{"formula": "VMoSi2", "sg": "Pmm2", "xc": "HSE06", "remark": "doubtful: it includes the strain energy of another functional's geometry", "energy of formation [eV per atom]": -0.29}
{"formula": "CsRb2Au3P2", "sg": "R-3m", "xc": "PBEsol+D3", "remark": "doubtful: it includes the strain energy of another functional's geometry", "energy of formation [eV per atom]": -0.41}
{"formula": "ZnIn2SeS3", "sg": "Cm", "xc": "r²SCAN", "energy of formation [eV per atom]": -0.82}
{"formula": "Al3As2N", "sg": "Cmc21", "xc": "LAK", "remark": "doubtful: it includes the strain energy of another functional's geometry", "energy of formation [eV per atom]": -0.74}
{"formula": "ZrTiSi", "sg": "Fmmm", "xc": "r²SCAN", "energy of formation [eV per atom]": -0.73}
{"formula": "KLiCu2Br4", "sg": "I222", "xc": "PET-OMAD-S (machine-learned potential)", "energy of formation [eV per atom]": -1.01}
{"formula": "CsAg3Br4", "sg": "Pm-3m", "xc": "r2SCAN+D3(BJ)", "remark": "doubtful: it includes the strain energy of another functional's geometry", "energy of formation [eV per atom]": -0.70}
{"formula": "NiRhAl2", "sg": "P3m1", "xc": "HSE06", "energy of formation [eV per atom]": -0.32}